With MACE-MPA-0 (machine-learned potential), we obtain for tetragonal ordered Mo0.5W0.5V4 (P4/n, tetragonal) ((2,2) superlattice) an atomic volume of 13.9 Å³ per atom.
With SCAN+rVV10, we obtain for rutile-type WO2 a DOS within ~0.4 eV of EF of 0.294 states/eV per atom.
With MS2, we obtain for rhombohedral InCdSbSe (R3m, rhombohedral) a calculated energy gap of 0.00 eV.
Calculations on an isolated sheet of ordered GaTe0.5Se0.5 (double layer, 180° relative rotation, Se facing a hollow of the other layer) with r2SCAN (remark: doubtful) yield an ionization potential of 5.04 eV.
Calculations on Hg3ZnSeSTe2 (P3m1) (3 + 3 superlattice) with PBEsol yield an atomic volume of 29.2 Å³ per atom.
With r2SCAN, we obtain for orthorhombic CoTiGe (Pnma, orthorhombic) a mass per unit volume of 7.317 g/cm³, a mean nearest-neighbour distance of 2.437 angstrom, a unit-cell edge length a of 6.202 angstrom, a b lattice parameter of 3.779 angstrom, a cell parameter along the c axis of 6.950 angstrom and an avg. distance from Ge to its 9 NNs of 2.522 angstrom.
With PBEsol, we obtain for tetragonal Cu3CoCd2Mg2 (P4/mmm, tetragonal) ((2,2) superlattice) (remark: doubtful: differences from other cells or methods may come from unequal k-meshes, smearings or other settings) a magnetic moment per atom of 0.13 μ_B/atom.
With PBEsol, we obtain for HgInGaS4 (P2) (2 + 2 superlattice) a mass per unit volume of 5.131 g/cm³, a mean nearest-neighbour distance of 2.378 angstrom, a unit-cell edge length a of 5.560 angstrom, a b lattice parameter of 10.69 angstrom, a cell parameter along the c axis of 5.589 angstrom and a lattice angle β of the conventional cell of 90.00 degrees.